Calculations on trimethylindium adsorbed on a full inhibitor layer of butanethiol (bound by BuSH + OH* → C4H9S* + H2O; 3.3 per nm²), less one molecule per cell, on amorphous HfO2 with 6.7 OH per nm² (1.19 nm² cell, gas at 10 Pa) with transition-state theory on ωB97M-V//r2SCAN+rVV10 (remark: not checked against measurements; one patch of a glass that a learned potential made; with estimated vibrations) yield a log₁₀ of the equilibrium fractional surface coverage of the undissociated molecule at 250 °C, reactions excluded of -3.9.
Calculations on the reaction WCl5 → WCl4* + Cl* at a full inhibitor layer of aniline (bound by aniline → C6H6N* + ½ H2; 2.7 per nm²), less one molecule per cell, on clean (110) surface of tungsten (surface cell area 1.48 nm², p = 10 Pa) with transition-state theory on r2SCAN+rVV10 (remark: not checked against measurements; an upper limit; with estimated vibrations) yield a lg of the reactive collision probability at the surface at 400 °C of 0.0.
With transition-state theory on r2SCAN+rVV10, we obtain for methoxo(methyl)bis(methylcyclopentadienyl)hafnium adsorbed on a-SiO₂ with 4.1 F/nm² (1.45 nm² periodic slab model) (remark: not checked against measurements; one patch of a glass that a learned potential made; the adsorbed molecule has a nearly broken bond; the slab has a lower form) a log10 of the rate constant for non-dissociative desorption in s⁻¹ at 150 °C of 12.2.
Calculations on (benzene)(1,3-cyclohexadiene)ruthenium adsorbed on TiN(111) ending in a complete oxygen layer at the would-be nitrogen sites, with every third O atom bonded to H (0.93 nm² periodic slab model) with rev-vdW-DF2//r2SCAN+rVV10 (remark: not checked against measurements) yield a molecular adsorption energy, E(surface + molecule) − E(surface) − E(molecule) of -0.82 eV.
With transition-state theory on optB88-vdW//r2SCAN+rVV10, we obtain for the reaction TiCl4 → TiCl3* + Cl* at a full inhibitor layer of acetic acid (bound by AcOH → C2H3O2* + ½ H2; 7.6 per nm²), less one molecule per cell, on clean (0001) surface of ruthenium (surface cell area 1.57 nm², p = 10 Pa) (remark: not checked against measurements; an inhibitor lifts off the surface, over an unknown barrier; from a constrained structure, not a true saddle; includes a rearrangement of the surface; the top may be a constrained point on the way into the layer; with estimated vibrations) a log k (base 10, k in s⁻¹) for the surface reaction from the adsorbed state at 250 °C of 3.9.